DFT results

crystal	space group	case	theory	result	experimental value
Li2BeF4	Fd-3m	gap: HSE06	the Bethe-Salpeter equation (on r2SCAN's bands)	BSE binding energy of the lowest singlet exciton 2.073 eV; splitting between the lowest singlet and the lowest bright exciton 36 meV; total oscillator strength density of the lowest-lying bright exciton 18.96 per nm³; first bright exciton's oscillator strength in its most strongly absorbed polarisation 19.0 per nm³; singlet–triplet energy gap ΔE_ST 333.8 meV	-
Be2YLiF8	I-4m2	-	the Bethe-Salpeter equation (on r2SCAN's bands)	BSE binding energy of the lowest singlet exciton 2.711 eV; splitting between the lowest singlet and the lowest bright exciton 154 meV; total oscillator strength density of the lowest-lying bright exciton 0.28 per nm³; singlet–triplet energy gap ΔE_ST 182.0 meV	-
AlCO3F	P-62c	-	the Bethe-Salpeter equation (on r2SCAN's bands)	BSE binding energy of the lowest singlet exciton 4.338 eV; splitting between the lowest singlet and the lowest bright exciton 1885 meV; total oscillator strength density of the lowest-lying bright exciton 11.31 per nm³; first bright exciton's oscillator strength in its most strongly absorbed polarisation 17.0 per nm³; singlet–triplet energy gap ΔE_ST 335.5 meV	-
Zn2(OH)4·3H2O	C2	-	the Bethe-Salpeter equation (on r2SCAN's bands)	BSE binding energy of the lowest singlet exciton 0.886 eV; splitting between the lowest singlet and the lowest bright exciton 761 meV; singlet–triplet energy gap ΔE_ST 120.2 meV	-
double perovskite TaLuBa2O6	-	gap: G0W0	the Bethe-Salpeter equation (on r2SCAN's bands)	BSE binding energy of the lowest singlet exciton 0.640 eV; splitting between the lowest singlet and the first non-dark singlet 122 meV; singlet–triplet energy gap ΔE_ST 135.3 meV	-
LaKS2	R-3m	gap: HSE06	the Bethe-Salpeter equation (on r2SCAN's bands)	BSE binding energy of the lowest singlet exciton 0.547 eV; splitting between the lowest singlet and the lowest bright exciton 0.000 meV; total oscillator strength density of the lowest-lying bright exciton 0.17 per nm³; first bright exciton's oscillator strength in its most strongly absorbed polarisation 0.3 per nm³; singlet–triplet energy gap ΔE_ST 135.5 meV	-
CsTlPdF6	F-43m	gap: HSE06	the Bethe-Salpeter equation (on r2SCAN's bands)	BSE binding energy of the lowest singlet exciton 3.432 eV; singlet–triplet energy gap ΔE_ST 493.9 meV	-
ordered Ba0.5Sr0.5I2	Pca21	-	the Bethe-Salpeter equation (on r2SCAN's bands)	BSE binding energy of the lowest singlet exciton 0.700 eV; splitting between the lowest singlet and the first non-dark singlet 0.000 meV; singlet–triplet energy gap ΔE_ST 51.6 meV	-
M'-type TaYO4	-	-	the Bethe-Salpeter equation (on r2SCAN's bands)	BSE binding energy of the lowest singlet exciton 1.298 eV; splitting between the lowest singlet and the lowest bright exciton 531 meV; splitting between the lowest singlet and the first non-dark singlet 0.000 meV; total oscillator strength density of the lowest-lying bright exciton 0.62 per nm³; first bright exciton's oscillator strength in its most strongly absorbed polarisation 1.8 per nm³; singlet–triplet energy gap ΔE_ST 94.9 meV	-
ThClF3	C2/m	-	the Bethe-Salpeter equation (on r2SCAN's bands)	BSE binding energy of the lowest singlet exciton 1.912 eV; splitting between the lowest singlet and the lowest bright exciton 159 meV; total oscillator strength density of the lowest-lying bright exciton 0.49 per nm³; first bright exciton's oscillator strength in its most strongly absorbed polarisation 1.5 per nm³; singlet–triplet energy gap ΔE_ST 79.0 meV	-
RbF	R3m	gap: HSE06	the Bethe-Salpeter equation (on r2SCAN's bands)	BSE binding energy of the lowest singlet exciton 1.486 eV; splitting between the lowest singlet and the lowest bright exciton 0.000 meV; total oscillator strength density of the lowest-lying bright exciton 1.51 per nm³; first bright exciton's oscillator strength in its most strongly absorbed polarisation 2.3 per nm³	RbF (Fm-3m): exciton binding energy = 0.8 eV
Y(CO3)(OH)·H2O	P21	gap: HSE06	the Bethe-Salpeter equation (on r2SCAN's bands)	BSE binding energy of the lowest singlet exciton 2.527 eV; splitting between the lowest singlet and the lowest bright exciton 1327 meV; singlet–triplet energy gap ΔE_ST 279.8 meV	-
KSiBO4	P31c	gap: HSE06	the Bethe-Salpeter equation (on r2SCAN's bands)	BSE binding energy of the lowest singlet exciton 0.921 eV; singlet–triplet energy gap ΔE_ST 114.0 meV	-
BeCO3	P3121	gap: G0W0	the Bethe-Salpeter equation (on r2SCAN's bands)	BSE binding energy of the lowest singlet exciton 3.297 eV; splitting between the lowest singlet and the lowest bright exciton 1389 meV; total oscillator strength density of the lowest-lying bright exciton 0.26 per nm³; first bright exciton's oscillator strength in its most strongly absorbed polarisation 0.8 per nm³; singlet–triplet energy gap ΔE_ST 328.5 meV	-
NbRb2SCl5	I4mm	-	the Bethe-Salpeter equation (on r2SCAN's bands)	BSE binding energy of the lowest singlet exciton 1.778 eV; splitting between the lowest singlet and the lowest bright exciton 707 meV; total oscillator strength density of the lowest-lying bright exciton 0.21 per nm³; first bright exciton's oscillator strength in its most strongly absorbed polarisation 0.3 per nm³; singlet–triplet energy gap ΔE_ST 234.1 meV	-
ordered SrSe0.5S0.5	R-3m	-	the Bethe-Salpeter equation (on r2SCAN's bands)	BSE binding energy of the lowest singlet exciton 0.302 eV; splitting between the lowest singlet and the lowest bright exciton 9 meV; splitting between the lowest singlet and the first non-dark singlet 9 meV; total oscillator strength density of the lowest-lying bright exciton 1.29 per nm³; first bright exciton's oscillator strength in its most strongly absorbed polarisation 1.9 per nm³	-